{"formula": "V2Ir3Pt3", "sg": "P-6m2", "case": "neutral antisite Ir on the vanadium sublattice (site 2 of 2), supercell of 24 atoms", "xc": "r2SCAN", "average outward displacement of the defect's nearest neighbors [Å]": 0.022, "max. displacement of host atoms [Å]": 0.040}
{"formula": "platinum monoboride", "case": "(11-20) surface slab, thickness of about 9 Å, with substitution of the outermost Pt by Ag", "xc": "HSE06", "density of states within about 0.2 eV of the Fermi energy [states/eV per atom]": 0.132}
{"formula": "Cd3Zn5O8", "sg": "P3m1", "case": "Al substituting for Zn (site 5 of 5), 1 in 15", "xc": "HSE06", "ΔE_sub [eV]": -3.19}
{"formula": "LaYPdCu", "sg": "F-43m", "xc": "LDA", "density of states within about 0.2 eV of the Fermi energy [states/eV per atom]": 0.842}
{"formula": "GaBNP", "sg": "Pmc21", "case": "Si substitutional on B, 1 out of 8", "xc": "PET-OMat-S (machine-learned potential)", "ΔE_sub [eV]": 0.21}
{"formula": "Cu2PS4", "sg": "I-42m", "xc": "PBEsol", "stiffness matrix element C33 [GPa]": 75.47, "stiffness matrix element C44 [GPa]": 29.49, "VRH Poisson's ratio": 0.343, "polycrystalline longitudinal sound velocity [km/s]": 4.339, "transverse sound velocity v_t of the polycrystalline aggregate [km/s]": 2.119, "Debye temperature from elastic constants [K]": 267.6}
{"formula": "Te2BiAsCl2", "sg": "Cm", "xc": "r²SCAN+rVV10", "remark": "doubtful: it includes the strain energy of another functional's geometry", "enthalpy of mixing ΔH_mix from the P63mc end members TeAsCl and TeBiCl [meV atom⁻¹]": 1.072}
{"formula": "Ti3MnPd4", "sg": "P4/mmm", "xc": "PET-OMat-S (machine-learned potential)", "remark": "without LO-TO splitting", "highest optical phonon frequency at Γ [cm^-1]": 299}
{"formula": "Mg4Pd2Sn5", "sg": "P2/m", "xc": "LDA", "density of states within about 0.4 eV of the Fermi energy [states/eV per atom]": 0.396}
{"formula": "Ag5Cu", "case": "(010) film, about 8 Å thick ({11-20} on the underlying hexagonal axes), with Zn for the outermost Ag", "xc": "PBEsol", "density of states within about 0.2 eV of the Fermi energy [states/eV per atom]": 0.362}
{"formula": "Pt3Au", "sg": "C2/m", "case": "Cd substitutional on Au, 1 out of 9", "xc": "r2SCAN", "ΔE_sub [eV]": -1.07}
{"formula": "Na6MgSn2", "sg": "C2/m", "xc": "HSE06", "density of states within about 0.2 eV of the Fermi energy [states/eV per atom]": 0.041}
{"formula": "thoreaulite (Ta2SnO6)", "xc": "r²SCANh", "calculated maximum gap around the Fermi energy [eV]": 3.030, "calculated electronic gap between occupied and empty levels [eV]": 3.030}
{"formula": "Hf3ZrTiSe9Cl", "case": "nanosheet, dopants on mutually distant sites", "xc": "r2SCAN", "work function Φ [eV]": 4.91}
{"formula": "RuOsTe4", "sg": "P2/m", "case": "(110) facet, film thickness 9.6 Å", "xc": "r2SCAN", "mean nearest-neighbor separation [Å]": 2.571, "slab thickness between the outermost nuclei [Å]": 7.743, "smallest interatomic separation [Å]": 2.511}
{"formula": "Be2SeTe", "sg": "I-42d", "xc": "PBEsol", "E_f [eV per atom]": -0.55}